crystal & space group & functional & density of states within about 0.2 eV of the Fermi energy [states/eV per atom] \\
\hline
Rb2NbCl6 & Fm-3m & WC & 1.148 \\